First-principles data

Task: estimate the optB88-vdW//rev-vdW-DF2 result for the elementary step CH₃OH* → CH₃* + OH* on Ru(0001) at an O precoverage of 5.9 nm⁻² (A = 1.02 nm²) (remark: the same calculation in rev-vdW-DF2 missed its lab check on clean surfaces' barriers).
Answer: activation barrier from the adsorbed reactant 1.93 eV, reverse activation barrier from the separately adsorbed products 1.74 eV, energy of the transition state relative to the gas-phase reactant 0.85 eV and energy of the transition state less that on the clean surface, both relative to the gas -0.04 eV

Q: What does rev-vdW-DF2 give for the reaction Si2Cl6* → 2 SiCl3* on Co/Si-terminated CoSi(100) precovered with 0.6 iPr-dad per nm² (1.56 nm² cell, iPr-dad: 1,4-diisopropyl-1,4-diazabutadiene) (remark: this method missed its lab check on clean surfaces' barriers; an adsorbed state may be short-lived; the saddle is mainly another motion than the bond's breaking; further bonds break past the saddle)?
A: The activation barrier from the adsorbed reactant is 0.17 eV.

Task: estimate the RPBE//rev-vdW-DF2 result for COH* dissociation into OH* and C* on the Al/Ru-terminated RuAl(110) surface.
Answer: activation barrier from the adsorbed reactant 0.99 eV

Q: What does optB88-vdW//rev-vdW-DF2 give for the reaction HCOOH* → HCO* + OH* on Rh(211) precovered with 2.8 CH2CHCH2 per nm² (1.07 nm² cell) (remark: the same calculation in rev-vdW-DF2 missed its lab check on clean surfaces' barriers; the layer rearranges into a higher form than its reference, and a lower one may exist)?
A: The activation barrier from the adsorbed reactant is 0.50 eV and the energy of the transition state less that on the clean surface, both relative to the gas is 0.23 eV.

Q: What does RPBE//rev-vdW-DF2 give for the reaction Hf(NH3)Cp2Cl* → Hf(NH3)Cp2* + Cl* on Hf/N-terminated HfN(100)?
A: The activation barrier from the adsorbed reactant is 0.65 eV.

Task: estimate the optB88-vdW//rev-vdW-DF2 result for the reaction CH3OH* → CH3O* + H* on Mo(321) precovered with 2.7 CH2CHCH2 per nm² (1.11 nm² cell) (remark: the same calculation in rev-vdW-DF2 missed its lab check on clean surfaces' barriers).
Answer: activation barrier from the adsorbed reactant 0.11 eV and energy of the transition state less that on the clean surface, both relative to the gas 0.07 eV

Task: estimate the optB88-vdW//rev-vdW-DF2 result for the reaction SiH3F* → SiH3* + F* on Si-terminated HfSi(210) (axes b < c < a) (remark: the same calculation in rev-vdW-DF2 missed its lab check).
Answer: activation barrier from the adsorbed reactant 0.56 eV and energy of the transition state relative to the gas-phase reactant -0.78 eV

Q: What does r2SCAN+rVV10//rev-vdW-DF2 give for the reaction Cu(P(CH3)3)(acac)* → Cu(CH3C(O)CHC(CH2)O)(P(CH3)3)* + H* on Al/Cu-terminated η2-CuAl(001) (axes b < c < a) (acac: acetylacetonate) (remark: the same calculation in rev-vdW-DF2 missed its lab check)?
A: The activation barrier from the adsorbed reactant is 0.73 eV and the energy of the transition state relative to the gas-phase reactant is -2.88 eV.

Task: estimate the optB88-vdW//rev-vdW-DF2 result for the reaction ZrCp2* → Zr(Cp)* + (Cp)* on Al-terminated D023-ZrAl3(110) (remark: the same calculation in rev-vdW-DF2 missed its lab check; the saddle is mainly another motion than the bond's breaking).
Answer: activation barrier from the adsorbed reactant 0.26 eV

Task: estimate the optB88-vdW//rev-vdW-DF2 result for AlCl₃* dissociation into AlCl₂* and Cl* on Al-terminated Al₃Ti(110) with 6.4 preadsorbed I atoms per nm² (A = 1.4 nm²) (remark: the same calculation in rev-vdW-DF2 missed its lab check on clean surfaces' barriers; an adsorbed state may be short-lived; the layer has a lower arrangement that the search missed; the saddle has no imaginary mode on a rigid slab; getting through the layer probably has a higher barrier; the saddle is mainly another motion than the bond's breaking).
Answer: activation barrier from the adsorbed reactant 1.62 eV

Q: What does r2SCAN+rVV10//rev-vdW-DF2 give for the reaction Al(iPr-amd)I2* → AlI2* + iPr-amd* on Al/Cu-terminated θ-CuAl2(101) (iPr-amd: N,N'-diisopropylacetamidinate) (remark: the same calculation in rev-vdW-DF2 missed its lab check)?
A: The activation barrier from the adsorbed reactant is 0.43 eV and the energy of the transition state relative to the gas-phase reactant is -1.08 eV.

Task: estimate the optB88-vdW//rev-vdW-DF2 result for decomposition of surface-bound SiHOC(CH₃)(CHC(CH₃)(O)) to adsorbed acetylacetonate and adsorbed SiH on platinum (111) (acac: acetylacetonate) (remark: the same calculation in rev-vdW-DF2 missed its lab check).
Answer: activation barrier from the adsorbed reactant 0.95 eV

Q: What does optB88-vdW//rev-vdW-DF2 give for hydrogen transfer to the surface (Si₂H₆* → SiH₃SiH₂* + H*) on Si-terminated TaSi₂(101̄2) with an initial Si adatom density of 11.8 nm⁻² (A = 1.53 nm²) (remark: the same calculation in rev-vdW-DF2 missed its lab check on clean surfaces' barriers)?
A: The activation barrier from the adsorbed reactant is 0.77 eV, the reverse activation barrier from the separately adsorbed products is 1.93 eV and the energy of the transition state relative to the gas-phase reactant is 0.20 eV.

Q: What does rev-vdW-DF2 give for Mo(NH₃)(CO)₄* decomposition to Mo(NH₂)(CO)₄* + H* over Mo/N-terminated β-Mo₂N(001) (remark: this method missed its lab check)?
A: The activation barrier from the adsorbed reactant is 1.12 eV.

Task: estimate the rev-vdW-DF2 result for the reaction Co(iPr-amd)2* → Co(iPr-amd)* + iPr-amd* on Si-terminated CoSi2(111) precovered with 6.1 H per nm² (1.49 nm² cell, iPr-amd: N,N'-diisopropylacetamidinate) (remark: this method missed its lab check on clean surfaces' barriers; the barrier may be far too high, as the path may not begin at the reactant's lowest pose; a lower path may have been missed).
Answer: activation barrier from the adsorbed reactant 0.63 eV

Q: What does RPBE//rev-vdW-DF2 give for MoOCl₄* dissociation into MoCl₄* and O* on Si-terminated Mo₃Si(110) with 5.2 preadsorbed I atoms per nm² (A = 1.35 nm²) (remark: the layer rearranges into a higher form than its reference, and a lower one may exist)?
A: The activation barrier from the adsorbed reactant is 2.05 eV and the energy of the transition state relative to the gas-phase reactant is 1.58 eV.